The etch step (*Si)GeF3 + HF(g) → *SiH + GeF4(g) (HF breaking the last Ge-Si back bond) on Si(111) with a monolayer of H (one on each outermost Si atom) (computational cell spanning 1.15 nm² in the surface plane) was studied in r2SCAN+rVV10 (remark: not checked against measurements), where its binding energy of the reactant to the surface (negative if bound) equals -0.36 eV, its reaction energy from separated reactants to separated products equals 0.37 eV, its reaction energy before product desorption (relative to isolated reactants) equals 0.15 eV and its desorption energy of the gas-phase product equals 0.21 eV. Within HSE06-D3(BJ)//r2SCAN+rVV10 with a CCSD(T) cluster correction, the etch step (*CH2)SiF2(CH3) + HF(g) → *CH3 + SiF3(CH3)(g) (HF breaking the last Si-C back bond) on OH-terminated SiO$_{2}$(101) (α-cristobalite, single silanols, 4.9 OH nm⁻²) (computational cell spanning 1.63 nm² in the surface plane) (remark: not checked against measurements) is found to have a binding energy of the reactant to the surface (negative if bound) of -0.59 eV, a reaction energy from separated reactants to separated products of -1.14 eV, a reaction energy before product desorption (relative to isolated reactants) of -1.51 eV and a desorption energy of the gas-phase product of 0.37 eV.